First-principles data

When B27 TiSi (+1.5% [010] uniaxial strain) is calculated with MACE-MPA-0 (machine-learned potential), the E(ε) − E(0) is 1.879 meV atom⁻¹ and the uniaxial stress (+ tensile, − compressive) is 2.737 GPa.

We ran PBE+D3(BJ) on Mo4S5Se3 [P3m1] (+2% biaxial strain in the (0001) plane) and found that its E(ε) − E(0) is 11.27 meV atom⁻¹ and its average of the two in-plane principal stresses (tension taken as positive) is 4.809 GPa.